First-principles data

formula	space group	method	remark	direction-averaged hole mass m_h (harmonic mean) [m_e]
C2Cs2MgO6	R-3m	EV93	doubtful	2.101
Cd5SSeTe3	R3m	DFT-r2SCAN	-	0.234
Ba3Br2Cl4	Amm2	r2SCAN+D3(BJ)-ATM	doubtful	1.235
HgMg4S2Te3	R3m	DFT-PBEsol	-	0.198
Pb5S4Te	R-3m	DFT-r2SCAN	doubtful	0.151
Cd4HgS4Te	Imm2	DFT-r2SCAN	doubtful	0.278
Hf2PtNiGe2	P-4m2	DFT (LDA)	doubtful: the gap is so narrow that the bands may be inverted	0.426
CaCl6Na2Pb	R3	r2SCAN+rVV10	doubtful	8.088